Calculated properties

Compound; Symmetry; System; Functional; Calculated VBM–CBM gap [eV]; experiment
IrRh; P4/mmm; -; DFT (LDA); 0.00; -
Ag3Sb; P-3m1; -; DFT-PBE; 0.00; Ag3Sb (phase not stated): band gap = 0 eV (metallic, no gap)
Al; Fmmm; -; DFT-PBE; 0.00; Al (phase not stated): band gap = 0 eV (a metal, no gap)
palladinite (PdO); -; pressure: 15 GPa; DFT-PBE; 0.00; PdO (P42/mmc) at ambient pressure: band gap = 1.0 eV
rock-salt MgSe; Fm-3m; +1.5% uniaxial strain along [110]; DFT-PBEsol; 1.62; unstrained MgSe (zincblende, F-43m): band gap = 4.0 eV
LaIrSi3; I4mm; (001)-plane biaxial strain: -1%; DFT-PBEsol; 0.00; unstrained LaIrSi3 (I4mm): band gap = 0 eV (a metal, no gap)
CaSTe4; Cmcm; -; HSE06+D3(BJ); 0.00; -
2H-AlN; -; -; DFT-PBE; 4.01; band gap = 6.2 eV (2H, direct)
ZnGeN2; R-3m; -; HSE06@PBE; 1.83; ZnGeN2 (orthorhombic, Pna21): band gap = 3.3 eV
KZnAs; P-6m2; -; HSE06@PBE; 1.11; -
MoTaC2; P-3m1; -; DFT-PBEsol; 0.00; -
gray tin (Sn); -; (001)-plane biaxial strain: +1.5%; rSCAN; 0.00; unstrained Sn (α, Fd-3m): band gap = 0.0 eV (300 K)